First-principles data

La1 Pd5 Si2 (#71) was studied in r2SCAN meta-GGA, where its K_0 equals 143 GPa. In1 La2 Ru2 (#15) was studied in r2SCAN meta-GGA, where its K_0 equals 74 GPa. B1 Ba2 Pt6 Sn1 (#166) was studied in r2SCAN meta-GGA, where its K_0 equals 116 GPa. Ca3Al2N4 (Pnnm) was studied in r2SCAN meta-GGA, where its K_0 equals 113 GPa. Ba8AgGa2 (C2/m) was studied in r2SCAN meta-GGA, where its K_0 equals 14 GPa. Within r2SCAN meta-GGA, Ca1 Ir1 Ni1 Si2 (#119) is found to have a K_0 of 127 GPa. Within r2SCAN+U, Ba1 F6 Mo1 (#2) is found to have a K_0 of 43 GPa. Within r2SCAN meta-GGA, Al1 Ge1 H1 Sr1 (#156) is found to have a K_0 of 54 GPa. Au1 Rh2 Ti1 (#123) was studied in r2SCAN meta-GGA, where its K_0 equals 223 GPa. Ca1 Hf2 N6 Zr3 (#12) was studied in r2SCAN meta-GGA, where its K_0 equals 239 GPa. Within r2SCAN meta-GGA, Al1 Ir1 Ti1 (#189) is found to have a K_0 of 195 GPa. AlGe (P-1) was studied in r2SCAN meta-GGA, where its K_0 equals 63 GPa.